First-principles data

- rhombohedral ScInO<sub>3</sub> in #161: DFT (r2SCAN) reciprocal of the direction-averaged inverse hole effective mass 1.964 mₑ